## Cd3HgSTe3 (Pm, No. 6)
optB86b-vdW results
remark: doubtful: the gap is so narrow that the bands may be crossed or inverted
calculated energy gap: 0.0 eV

## Al3Sc2Au2Zn (P-4m2, No. 115)
r2SCAN meta-GGA results
calculated energy gap: 0.0 eV

## CdI2-type hafnium disulfide, at 4 GPa
HSE06+D3(BJ) results
calculated energy gap: 1.4 eV
experimental value: HfS2 (P-3m1): band gap = 1.96 eV (n-type)

## KCdCl2Br (P4/mmm, No. 123)
B3LYP results
calculated energy gap: 2.8 eV